Computed values

Q: What does DFT (PBEsol) give for the band of the N-H stretch of NH bonded to two Si (2 modes per cell) at the reacting site before the step N-H* + Hf(NMe2)4 → N-Hf(NMe2)3* + HNMe2 on β-Si3N4(10-10) (NH2: 4.5 nm⁻², NH: 4.5 nm⁻²) (in-plane cell area of 1.3 nm²) (remark: not checked against measurements; rough, from few k-points)?
A: The IR band intensity per simulation cell (sum over both field directions parallel to the surface) is 150 km/mol.

Task: estimate the DFT (PBEsol) result for the band of the O-H stretch of weakly hydrogen-bonded OH bonded to Si (the lower in wavenumber of 2 such; one mode per cell) at the reacting site after the step O-SiMe3* + MoO2Cl2 → O-MoO2Cl* + SiMe3Cl (earlier: SiMe3(NMe2) binds at O-H and loses NMe2 as HNMe2) on α-cristobalite SiO2(101) surface with 4.9 single silanol groups per nm² (in-plane cell area of 1.6 nm²) (remark: not checked against measurements; the product may have lower forms; rough, from few k-points).
Answer: IR band intensity per simulation cell (sum over both field directions parallel to the surface) 210 km/mol

Task: estimate the rev-vdW-DF2 result for the band of the antisymmetric Hf-O stretch of O bonded to three Hf and Mo (mixed with the symmetric Mo-F stretch of F bonded to Hf and Mo; the 2nd highest in wavenumber of 3 such; one mode per cell) at the reacting site after the step O-MoF5* + H2O → O-MoF4(OH)* + HF (earlier: MoF6 binds at O-H and loses F as HF) on hydroxylated m-HfO2(-111) surface (OH coverage: 2.3 nm⁻² terminal, 2.3 nm⁻² bridging) (in-plane cell area of 1.3 nm²) (remark: not checked against measurements; other bonds also changed, which the equation doesn't show; the product may have lower forms).
Answer: infrared intensity I⊥ (per cell, field perpendicular to the surface plane) 1.9 km/mol

Task: estimate the rev-vdW-DF2 result for the band of the skeletal bend at C bonded to O and Ru (mixed with the skeletal bend at Ru bonded to C and 9 Ru; 2 modes per cell) at the reacting site before the step W(CO)5* → W(CO)4* + CO* (earlier: W(CO)6 dissociates at its bond to CO) on Ru(0001) with no preadsorbed species (in-plane cell area of 1.0 nm²) (remark: not checked against measurements).
Answer: infrared intensity I⊥ (per cell, field perpendicular to the surface plane) 0.1 km/mol